Within DFT-PBEsol, rhombohedral F<sub>6</sub>LuRh (space group R-3) (remark: doubtful) is found to have a mean electron mass of 1.58 m_e.

Within HISS, trigonal GeMoSi (space group P3<sub>2</sub>12) (-0.75% biaxial strain in the (0001) plane) is found to have a computed smallest direct gap of 1.203 eV, an energy relative to the unstrained cell of 2.118 meV/atom and a mean in-plane stress, positive in tension of -3.337 GPa.

Within SevenNet-0 (machine-learned potential), PdPtNi2 (space group P4/mmm) is found to have a shear modulus (Hill average) of 58.26 GPa, a Young's modulus (Hill average) of 159.7 GPa, an elastic constant C11 of 257.8 GPa, an elastic constant C12 of 175.1 GPa, an elastic constant C13 of 192.2 GPa and an elastic constant C33 of 221.3 GPa.

orthorhombic Pb<sub>4</sub>S<sub>2</sub>Se<sub>3</sub>Sn (space group Imm2) was studied in DFT (r2SCAN), where its volume equals 27.9 Å³/atom.

Within r2SCAN+D3(BJ), 1T-VSe2 (space group P-3m1) (+3% shear strain between [1-100] and [11-20]) is found to have a mean distance to the nearest neighbour of 2.471 Å, a shortest distance from V to its first shell of neighbours of 2.471 Å and a longest distance from V to its first shell of neighbours of 2.508 Å.

monoclinic BiLu<sub>2</sub>O<sub>8</sub>Ta (space group C2) was studied in SevenNet-0 (machine-learned potential), where its shear modulus (Hill average) equals 56.48 GPa, its Young's modulus (Hill average) equals 149.1 GPa, its Poisson's ratio (Hill average) equals 0.320, its longitudinal speed of sound in a polycrystal equals 4.728 km/s, its transverse speed of sound in a polycrystal equals 2.434 km/s and its elastic Debye temperature equals 348.7 K.

orthorhombic HfO<sub>4</sub>Sn (space group Cmmm) was studied in hybrid DFT (HSE06), where its computed smallest direct gap equals 4.115 eV.

Within SevenNet-l3i5 (machine-learned potential), hexagonal C<sub>3</sub>Ca<sub>3</sub>Se (space group P-6m2) is found to have a volume of 19.2 Å³/atom.